Calculations on the (010) surface of LuSc2N3 (Immm) (9.2 Å film) with LAK yield an ionization potential (IP) of 3.63 eV.